First-principles data

With DFT-PBEsol, we obtain for As at the O position in monoclinic HfO2 (3-fold O site, q = +5, relaxed to an off-site As_i–V_O-like geometry) a distance from As to O (the 4th nearest O among the neighbors of As and of its starting site) of 2.10 Å, a stretching force constant between As and O (the 4th nearest O among the neighbors of As and of its starting site) of 0.6 eV/Å², a distance from As to Hf (the nearest Hf among the neighbors of As and of its starting site) of 2.67 Å, a stretching force constant between As and Hf (the nearest Hf among the neighbors of As and of its starting site) of 9.1 eV/Å², a distance from As to Hf (the 2nd nearest Hf among the neighbors of As and of its starting site) of 3.09 Å and a stretching force constant between As and Hf (the 2nd nearest Hf among the neighbors of As and of its starting site) of 4.1 eV/Å².